DFT results

Ti4Se5S (C2/m) was studied in DFT-r2SCAN, where its imaginary part of the interband dielectric function at 3 eV equals 7.7 and its imaginary part of the interband dielectric function at 5 eV equals 7.0. ZnCuLa2 (P4/mmm, no. 123) was studied in DFT-r2SCAN, where its imaginary part of the interband dielectric function at 3 eV equals 8.5 and its imaginary part of the interband dielectric function at 5 eV equals 6.3. Ta4NbSn (C2/m) was studied in DFT-r2SCAN, where its imaginary part of the interband dielectric function at 3 eV equals 19 and its imaginary part of the interband dielectric function at 5 eV equals 14. Within DFT-r2SCAN, Zn2Ti5C3 (R-3m, no. 166) is found to have an imaginary part of the interband dielectric function at 3 eV of 15 and an imaginary part of the interband dielectric function at 5 eV of 11. Within r2SCAN+rVV10, La6As2TeSe3 (C2/m) is found to have an imaginary part of the interband dielectric function at 0.5 eV of 21, an imaginary part of the interband dielectric function at 0.75 eV of 4.7, an imaginary part of the interband dielectric function at 1 eV of 2.0, an imaginary part of the interband dielectric function at 1.25 eV of 1.2, an imaginary part of the interband dielectric function at 1.5 eV of 1.1 and an imaginary part of the interband dielectric function at 2 eV of 1.6. Within DFT-r2SCAN, ZnAuTa (P4/nmm, no. 129) is found to have an imaginary part of the interband dielectric function at 0.5 eV of 39, an imaginary part of the interband dielectric function at 0.75 eV of 34, an imaginary part of the interband dielectric function at 1 eV of 26, an imaginary part of the interband dielectric function at 1.25 eV of 21, an imaginary part of the interband dielectric function at 1.5 eV of 29 and an imaginary part of the interband dielectric function at 2 eV of 23. Ru3HfSc2 (P4/mmm, no. 123) was studied in DFT-r2SCAN, where its imaginary part of the interband dielectric function at 3 eV equals 14 and its imaginary part of the interband dielectric function at 5 eV equals 14. Al3Rh2RuSc3 (P-62m, no. 189) was studied in DFT-r2SCAN, where its imaginary part of the interband dielectric function at 0.5 eV equals 70, its imaginary part of the interband dielectric function at 0.75 eV equals 52, its imaginary part of the interband dielectric function at 1 eV equals 31, its imaginary part of the interband dielectric function at 1.25 eV equals 23, its imaginary part of the interband dielectric function at 1.5 eV equals 16 and its imaginary part of the interband dielectric function at 2 eV equals 13. In8Au3Sr3 (Immm, no. 71) was studied in DFT-r2SCAN, where its imaginary part of the interband dielectric function at 0.5 eV equals 49, its imaginary part of the interband dielectric function at 0.75 eV equals 52, its imaginary part of the interband dielectric function at 1 eV equals 44, its imaginary part of the interband dielectric function at 1.25 eV equals 34, its imaginary part of the interband dielectric function at 1.5 eV equals 25 and its imaginary part of the interband dielectric function at 2 eV equals 26. Y4IrPd3 (Pmm2) was studied in DFT-r2SCAN, where its imaginary part of the interband dielectric function at 3 eV equals 12 and its imaginary part of the interband dielectric function at 5 eV equals 6.7. BiPt9Y2 (P4/mmm, no. 123) was studied in DFT-r2SCAN, where its imaginary part of the interband dielectric function at 0.5 eV equals 34, its imaginary part of the interband dielectric function at 0.75 eV equals 45, its imaginary part of the interband dielectric function at 1 eV equals 35, its imaginary part of the interband dielectric function at 1.25 eV equals 31, its imaginary part of the interband dielectric function at 1.5 eV equals 28 and its imaginary part of the interband dielectric function at 2 eV equals 26. Within DFT-r2SCAN, NbTiAs (Pnma, no. 62) is found to have an imaginary part of the interband dielectric function at 3 eV of 16 and an imaginary part of the interband dielectric function at 5 eV of 9.7.